Computed values

DFT-HSE06 run on O-site H (H_O) in a low-density amorphous InGaZnO4 model (5.53 g/cm³), mean over 3 sites with 1 Ga + 2 Zn around the site (remark: a learned potential made the glass; not checked against measurements) finished: lowest single-hop barrier (charge +1, from H on metal to a hydroxyl) = 1.30 eV